Computed values

A slab cut parallel to the (100) plane of LaMnAs (slab thickness of about 8 Å, indexed in the ordered cell, La atoms nearest the surface replaced with Pr) was studied in PBEsol, where its work function φ equals 2.9 eV.
Within rev-vdW-DF2, a neutral Cr vacancy in rhombohedral chromium tribromide (supercell size: 32 atoms) is found to have a net spin magnetization integrated over the cell of 18 μ_B and a maximum local spin moment of 2.868 μ_B.
Within PBE, L10 AuAg (P4/mmm, No. 123) is found to have a D(E) averaged from about 0.2 eV below to about 0.2 eV above EF of 0.296 states/eV per atom and an average band velocity magnitude at EF of 12.19 10⁵ m/s.
Within PBEsol, trigonal ordered In₀.₅Al₀.₅P(112̄0) (P3m1, No. 156) (d_slab = 8.0 Å) is found to have a ⟨dNN⟩ of 2.386 Å, a distance between the top and bottom atomic planes of the slab of 6.667 Å and a min. internuclear distance of 2.318 Å.
Within PET-OMat-S (machine-learned potential), tetragonal Ta₄N₄SeS₃ (I4mm, No. 107) is found to have a compression modulus of 193 GPa.
Within PBE+D3(BJ), a neutral Mg vacancy (4-fold site) in monoclinic MgSnO₂ (P2₁/m, No. 11) (32 atoms per supercell, pure elements as reference) is found to have a formation energy E_f of 6.0 eV.
Within PBEsol, rhombohedral TaSiC₂(112̄0) (R3m, No. 160) (d_slab = 8.0 Å) is found to have a surface energy σ of 2.1 J/m2.
A slab cut parallel to the (001) plane of Fe (iron) (thickness ≈ 9 Å) was studied in PBEsol, where its work function φ equals 4.4 eV.